Calculated properties

La2YSb2 (No. 127), Sn_Sb, 1-in-16 replacement by DFT (PBEsol) -> substitutional energy 0.62 eV
YVGe (No. 129) by DFT (r2SCAN) (remark: doubtful) -> net spin moment 0.19 μ_B/atom
Ni3AgAl4 (No. 123), neutral Al_Ag, 32-site supercell, all Δμ = 0 relative to the elemental phases by DFT (PBEsol) -> defect formation enthalpy ΔH_f 0.61 eV
GaO, thin film exposing the (110) face, thickness ≈ 9 Å, Al substituted for the outermost Ga by DFT (PBEsol) -> mean nearest-neighbor separation 1.803 Å, distance between the outermost atomic planes 7.422 Å, nearest-neighbor distance between a substituted site and the rest of the film 1.713 Å